Q: What does PBEsol give for monoclinic In$_{3}$S$_{6}$Sc (P2$_{1}$/m, No. 11)?
A: The formation energy is -0.89 eV/atom.

Measurements on AuSn (hexagonal, P63/mmc) find a formation enthalpy of -30.5 kJ/mol (298 K).
Q: What does PBEsol give for orthorhombic AuSn (Pnma, No. 62)?
A: The formation energy is -0.20 eV/atom.